First-principles data

RPBE//r2SCAN+rVV10 predicts that the etch step CCl4(g) → CCl (on 3 Mo) + 3 Cl (each on 3 Mo) (CCl4 breaking its C-Cl bond) on clean Mo(110) slab (1.12 nm^2 surface supercell) (remark: not checked against measurements) has a reaction energy relative to the separated reactants of -7.13 eV.

rev-vdW-DF2//r2SCAN+rVV10 gives the reaction C6H13S* → C6H12 + SH* at a full inhibitor layer of hexanethiol (bound by HexSH → C6H13S* + ½ H2; 5.7 per nm²) on Ru(0001) (clean surface) (simulation cell cross-section 1.57 nm²) (remark: r2SCAN+rVV10 missed its lab check on layers' densities and losses) an energy of reaction to the adsorbed products of 1.32 eV.